Computed values

Within DFT-PBE, GaAl3O6 [Cm] is found to have an average volume per atom of 10.0 Å3/atom.